Computed values

crystal, space group, case, functional, "shortest Pt–S bond length, q = +1 [angstrom]", "Pt off-site displacement, q = +1 [angstrom]", "shortest Pt–S bond length, q = 0 [angstrom]", "Pt off-site displacement, q = 0 [angstrom]", "shortest Pt–S bond length, q = -2 [angstrom]", "Pt off-site displacement, q = -2 [angstrom]"
triclinic Ge4SeS3, P-1, "Pt_Ge, ordered alloy, Wyckoff position 2i with 2 S and 1 Se neighbors at an average distance of 2.48 Å", DD-RSH-CAM, 2.37, 0.84, 2.32, 1.49, 2.33, 1.00